Computed values

At the DFT (r2SCAN) level, an interstitial H atom complexed with a B antisite on the N site in h-boron nitride (at the measured lattice, charge -1, atom: B with 1 H at 1.21 Å and 3 B at 1.56 to 1.60 Å, part of the defect) shows a ground-state Bader charge of B of 1.08 e and a B Bader charge variation ΔQ with respect to the perfect lattice of -1.14 e.
At the r²SCAN on r²SCAN+rVV10 geometries level, a B atom (in B2H6; bonded to 4 H) of reacted B2H6 (rearranged) on fluorinated wurtzite ZnO(10-10), with 11.9 F per nm² (coverage 0.75 per nm²) (remark: the surface is metastable, as it has a lower form; other products may be lower) shows a ground-state Bader charge of B of 1.78 e, a Bader atomic charge q(B) in the core-hole final state, hole charge counted of 0.03 e and a change in adsorbate Bader electron population from the ground state to the core-hole state (overestimates electron transfer) of 0.27.
At the DFT (r2SCAN) level, the bound B–vacancy pair, with the vacancy on the N site, in ditantalum nitride (P-31m, trigonal) (lowest in energy of the symmetry-distinct N sites, B–Ta coordination number 6) shows a B Bader charge of -1.75 e and a Bader atomic volume of boron of 11.0 Å3.
At the r²SCAN on r²SCAN+rVV10 geometries level, a B atom (bonded to 3 F, and to O of the surface) of intact adsorbed BF3 on surface-hydroxylated anatase TiO2(001) (4.7 OH_t/nm²) (θ = 0.78 nm⁻²) (remark: the real surface's full reconstruction is left out) shows a ground-state Bader charge of B of 2.46 e, a Bader atomic charge q(B) in the core-hole final state, hole charge counted of 2.33 e and a change in adsorbate Bader electron population from the ground state to the core-hole state (overestimates electron transfer) of 0.41.